{"compound": "amorphous In-Ga mixed oxide with a molar In-to-Ga ratio of 1:5", "system": "H atom (neighbours Ga at 1.55 Å (which has 3 O); nearest O at 2.49 and 2.55 Å) at an O vacancy holding one H (charge +1; as H on metal; the missing O was bonded to 1 In and 2 Ga; nearest metals Ga at 1.7 Å, In at 2.2 Å, Ga at 2.8 Å, Ga at 3.0 Å and Ga at 3.3 Å)", "method": "LAK on r²SCAN geometries", "remark": "such values missed their lab check, which had only other elements; a learned potential made the glass; includes a lasting rearrangement of the glass", "quadrupole coupling C_Q of ²H [MHz]": 0.079, "field-gradient asymmetry η": 0.08}
{"compound": "amorphous In2O3", "system": "H atom (neighbours In at 1.94 Å (which has 5 O), In at 2.08 Å (5 O); nearest O at 2.66 and 2.67 Å) at interstitial H (charge -1; as H on metal; nearest metals In at 1.9 Å, In at 2.1 Å, In at 2.9 Å, In at 3.3 Å and In at 3.4 Å)", "method": "LAK on r²SCAN geometries", "remark": "such values missed their lab check, which had only other elements; a learned potential made the glass; usually not the lowest form at this charge", "quadrupole coupling C_Q of ²H [MHz]": 0.052, "field-gradient asymmetry η": 0.09}
{"compound": "amorphous In-Ga-Zn oxide (In:Ga:Zn = 3:1:1)", "system": "H atom (of a hydroxyl; nearest O at 0.981 and 1.93 Å; its O has Ga at 1.96 Å (which has 6 O), In at 2.14 Å (5 O)) at an O vacancy holding two H (charge +2; as one H on metal and a hydroxyl; the missing O was bonded to 2 In and 1 Ga; nearest metals Ga at 1.7 Å, In at 2.3 Å, In at 2.9 Å, In at 3.3 Å and Zn at 3.4 Å)", "method": "LAK on r²SCAN geometries", "remark": "such values missed their lab check, which had only other elements; a learned potential made the glass; includes a lasting rearrangement of the glass", "quadrupole coupling C_Q of ²H [MHz]": 0.242, "field-gradient asymmetry η": 0.12}
{"compound": "amorphous In-Ga mixed oxide with a molar In-to-Ga ratio of 2:1", "system": "H atom (of a hydroxyl; nearest O at 0.967 and 2.19 Å; its O has In at 2.15 Å (which has 5 O), In at 2.30 Å (7 O), In at 2.56 Å (7 O)) at interstitial H (charge -1; as a hydroxyl; nearest metals In at 2.6 Å, In at 2.6 Å, Ga at 2.8 Å, Ga at 2.9 Å and In at 2.9 Å)", "method": "LAK on r²SCAN geometries", "remark": "such values missed their lab check, which had only other elements; a learned potential made the glass; it may ionize in a larger cell; metals trap two of the electrons, and in HSE06 such forms are almost never as stable as charge +1; includes a lasting rearrangement of the glass", "quadrupole coupling C_Q of ²H [MHz]": 0.294, "field-gradient asymmetry η": 0.04}
{"compound": "amorphous In-Ga-Zn oxide (In:Ga:Zn = 2:3:1)", "system": "H atom (of a hydroxyl; nearest O at 0.974 and 2.01 Å; its O has Zn at 1.97 Å (which has 4 O), In at 2.14 Å (5 O), In at 2.55 Å (6 O)) at interstitial H (charge +1; as a hydroxyl; nearest metals Zn at 2.3 Å, Ga at 2.6 Å, In at 2.6 Å, In at 2.7 Å and Ga at 2.9 Å)", "method": "LAK on r²SCAN geometries", "remark": "such values missed their lab check, which had only other elements; a learned potential made the glass", "quadrupole coupling C_Q of ²H [MHz]": 0.266, "field-gradient asymmetry η": 0.04}
{"compound": "amorphous In-Ga-Zn oxide (In:Ga:Zn = 1:4:1)", "system": "H atom (of a hydroxyl; nearest O at 0.983 and 1.90 Å; its O has Ga at 2.03 Å (which has 5 O), Ga at 2.06 Å (5 O), In at 2.49 Å (5 O)) at interstitial H (charge -1; as a hydroxyl; nearest metals Ga at 2.4 Å, Ga at 2.5 Å, Ga at 2.6 Å, Ga at 3.0 Å and In at 3.1 Å)", "method": "LAK on r²SCAN geometries", "remark": "such values missed their lab check, which had only other elements; a learned potential made the glass; metals trap two of the electrons, and in HSE06 such forms are almost never as stable as charge +1", "quadrupole coupling C_Q of ²H [MHz]": 0.236, "field-gradient asymmetry η": 0.06}
{"compound": "amorphous In-Zn mixed oxide with a molar In-to-Zn ratio of 5:1", "system": "H atom (neighbours In at 1.81 Å (which has 4 O), In at 2.09 Å (5 O); nearest O at 2.42 and 2.65 Å) at an O vacancy holding two H (charge +2; as one H on metal and a hydroxyl; the missing O was bonded to 3 In; nearest metals In at 1.9 Å, In at 2.2 Å, In at 2.7 Å, In at 3.1 Å and In at 3.3 Å)", "method": "HSE06 on r²SCAN geometries", "remark": "such values missed their lab check, which had only other elements; a learned potential made the glass", "quadrupole coupling C_Q of ²H [MHz]": 0.050, "field-gradient asymmetry η": 0.28}
{"compound": "amorphous In-Ga-Zn-O (In:Ga:Zn = 10:1:1)", "system": "H atom (of a hydroxyl; nearest O at 0.966 and 2.52 Å; its O has In at 2.14 Å (which has 5 O), In at 2.17 Å (6 O)) at interstitial H (charge +1; as a hydroxyl; nearest metals In at 2.8 Å, Zn at 2.8 Å, In at 2.9 Å, Ga at 3.4 Å and In at 3.7 Å)", "method": "HSE06 on r²SCAN geometries", "remark": "such values missed their lab check, which had only other elements; a learned potential made the glass; includes a lasting rearrangement of the glass", "quadrupole coupling C_Q of ²H [MHz]": 0.301, "field-gradient asymmetry η": 0.07}
{"compound": "Ga₂O₃ with an amorphous structure", "system": "H atom (neighbours Ga at 1.60 Å (which has 3 O), Ga at 2.05 Å (5 O); nearest O at 2.58 and 2.64 Å) at interstitial H (charge -1; as H on metal; nearest metals Ga at 1.6 Å, Ga at 2.0 Å, Ga at 3.1 Å, Ga at 3.6 Å and Ga at 3.6 Å)", "method": "HSE06 on r²SCAN geometries", "remark": "such values missed their lab check, which had only other elements; a learned potential made the glass; usually not the lowest form at this charge", "quadrupole coupling C_Q of ²H [MHz]": 0.057, "field-gradient asymmetry η": 0.46}
{"compound": "amorphous In-Ga-Zn oxide (In:Ga:Zn = 5:1:6)", "system": "H atom (of a hydroxyl; nearest O at 0.986 and 2.78 Å; its O has Zn at 2.03 Å (which has 4 O), In at 2.28 Å (5 O), In at 2.28 Å (5 O)) at an O vacancy holding two H (charge 0; as one H on metal and a hydroxyl; the missing O was bonded to 2 In and 1 Ga; nearest metals Ga at 1.9 Å, In at 2.3 Å, In at 2.5 Å, Zn at 3.2 Å and Zn at 3.8 Å)", "method": "HSE06 on r²SCAN geometries", "remark": "such values missed their lab check, which had only other elements; a learned potential made the glass; it may ionize in a larger cell", "quadrupole coupling C_Q of ²H [MHz]": 0.244, "field-gradient asymmetry η": 0.02}
{"compound": "amorphous Ga-Zn mixed oxide with a molar Ga-to-Zn ratio of 5:1", "system": "H atom (neighbours Ga at 1.63 Å (which has 4 O), Ga at 1.81 Å (4 O); nearest O at 2.31 and 2.47 Å) at an O vacancy with one H 2.1 Å away (charge -1; as H on metal; the missing O was bonded to 3 Ga; the metals nearest to the vacant site are Ga at 1.5 Å, Ga at 1.7 Å, Ga at 2.5 Å, Ga at 3.5 Å and Zn at 3.5 Å)", "method": "r²SCAN", "remark": "such values missed their lab check, which had only other elements; a learned potential made the glass; metals trap two of the electrons", "quadrupole coupling C_Q of ²H [MHz]": 0.072, "field-gradient asymmetry η": 0.34}
{"compound": "amorphous In-Zn oxide (In:Zn = 1:2)", "system": "H atom (neighbours Zn at 1.67 Å (which has 4 O), Zn at 1.96 Å (4 O), In at 1.96 Å (6 O); nearest O at 2.34 and 2.43 Å) at interstitial H (charge -1; as H on metal; nearest metals Zn at 1.7 Å, Zn at 2.0 Å, In at 2.0 Å, In at 2.8 Å and Zn at 3.3 Å)", "method": "LAK on r²SCAN geometries", "remark": "such values missed their lab check, which had only other elements; a learned potential made the glass; it may ionize in a larger cell; usually not the lowest form at this charge", "quadrupole coupling C_Q of ²H [MHz]": 0.046, "field-gradient asymmetry η": 0.79}
{"compound": "amorphous In-Ga-Zn oxide (In:Ga:Zn = 1:2:1)", "system": "H atom (neighbours Zn at 1.76 Å (which has 3 O), In at 1.99 Å (5 O); nearest O at 2.75 and 2.79 Å) at an O vacancy holding two H (charge +2; as one H on metal and a hydroxyl; the missing O was bonded to 2 In, 1 Ga and 1 Zn; nearest metals Zn at 2.0 Å, In at 2.2 Å, In at 2.3 Å, Ga at 2.5 Å and In at 3.4 Å)", "method": "LAK on r²SCAN geometries", "remark": "such values missed their lab check, which had only other elements; a learned potential made the glass; the sign means little, as η is near 1", "quadrupole coupling C_Q of ²H [MHz]": 0.035, "field-gradient asymmetry η": 0.97}